{"compound": "one Br atom on free-standing monolayer h-BN with a four-atom hole (one N and its three neighbours) whose 6 rim atoms each carry one H", "system": "at the transition state for permeation", "method": "HSE06-D3(BJ) on r2SCAN+rVV10 geometries", "total magnetization [μ_B]": 1, "calculated HOMO–LUMO gap at the Γ point in a periodic sheet of 74 atoms [eV]": 1.67}
{"compound": "P on Ge's site with added H near the interface of pseudomorphic Si0.5Ge0.5 on Si(001)", "system": "depth in Si0.5Ge0.5 = 3.5 Å, relative to interface 1", "method": "HSE06 hybrid DFT", "remark": "one site in one model", "M_tot (spin) for charge state +1 [μ_B]": 1, "Hirshfeld spin on the main spin-bearing atom, Ge, q = +1 [μ_B]": 0.30}
{"compound": "O interstitial near the m-HfO2(001)/a-SiO2 interface", "system": "6.3 Å into the monoclinic HfO2 from interface 1, bonded to 3 Hf + 1 O at charge +2, bonded to 3 Hf at charge -2", "method": "HSE06 hybrid DFT", "remark": "one site in one model", "M_tot (spin) for charge state 0 [μ_B]": 0.00, "shortest bond distance from the O atom, to a neighboring O, charge state 0 [Å]": 1.453, "IAO partial charge on O (charge state 0) [e]": -0.40}
{"compound": "V_O–N complex near the a-ZrO2/a-SiO2 interface", "system": "in the amorphous ZrO2, 1.2 Å away from interface 1", "method": "HSE06 hybrid DFT", "remark": "one site in one model", "M_tot (spin) for charge state 0 [μ_B]": 1, "shortest bond distance from the N atom, to a neighbouring Zr, charge state 0 [Å]": 2.151, "IAO partial charge on N (charge state 0) [e]": -0.70, "Hirshfeld spin on the main spin-bearing atom, N, q = 0 [μ_B]": 0.75}
{"compound": "near-interface Ge DB (three Ge back bonds) with extra Cl in HfO2/Ge(001)", "system": "0.4 Å deep in Ge, interface 1, top HfO2/Ge(001) interface", "method": "HSE06 hybrid DFT", "remark": "one site in one model; the passivant also bonds to other atoms", "M_tot (spin) for charge state +2 [μ_B]": 0.00, "shortest bond distance from the Cl atom, to a neighbouring Ge, charge state +2 [Å]": 2.232, "IAO partial charge on Cl (charge state +2) [e]": -0.20}
{"compound": "2% biaxially compression-strained free-standing 2H-WSe2 monolayer carrying a single Ti adatom", "method": "HSE06 hybrid DFT", "remark": "the same atoms are lower as another defect; such sites, shapes and spins missed their lab check", "N_↑ − N_↓ (q = -1) [μ_B]": 5, "nearest-neighbour Ti–Se distance in charge state -1 [Å]": 2.49, "perpendicular height of the Ti atom above the sheet's outermost atomic plane for q = -1 [Å]": 1.60, "Bader charge of the Ti atom in charge state -1 [e]": 0.78}
{"compound": "Ga vacancy near the GaAs(110)/HfO2 interface", "system": "5.0 Å from interface 2 on the GaAs side, lower GaAs (110) abutting HfO2, 4×As coordination", "method": "HSE06 hybrid DFT", "remark": "one site in one model", "M_tot (spin) for charge state -3 [μ_B]": 0.00, "d(As–As), shortest across the vacancy in the -3 charge state [Å]": 3.42}
{"compound": "excess Ta atom in non-crystalline Si2N2O", "system": "q = 0, average of the lowest-energy sites of the cells", "method": "r2SCAN meta-GGA", "remark": "a learned potential made the glass; the guest binds to a flaw of the glass in some cells", "total magnetisation [μ_B]": 1}